Calculated properties

A surface Ge atom (bonded to 3 Ge, and to C of the adsorbate; 0.7 Å below the adsorbate-free surface's top heavy atom) beside intact adsorbed CO on bare Ge(100) slab with p(2×2) dimer buckling (coverage 0.78 per nm²) was studied in r²SCAN ΔSCF on r²SCAN+rVV10 geometries (remark: a 3p hole stands in for the 3d one), where its EB(Ge 3d5/2) (adsorbate-free surface E_vac = 0, calibrated to one experimental line) equals 34.32 eV, its binding energy offset of the germanium 3d5/2 photoemission peak from the substrate's own peak equals 0.52 eV, its Ge 3d5/2 CLS in the initial-state approximation, relative to the substrate peak equals 0.29 eV and its screening component of the substrate-referenced germanium 3d5/2 binding-energy shift equals 0.23 eV.